1. low-density amorphous structure of InGaZnO4 at 4.75 grams per cubic centimetre, Zn atom (bonded to 4 O; 3.37 Å from the defect) at interstitial H (charge +1; as a hydroxyl; nearest metals In at 2.5 Å, In at 2.6 Å, In at 2.7 Å, Zn at 2.9 Å and Ga at 3.2 Å): r2SCAN (remark: such values missed their lab check; a learned potential made the glass) zinc-67 quadrupolar coupling C_Q 27.1 MHz, electric field gradient asymmetry parameter 0.46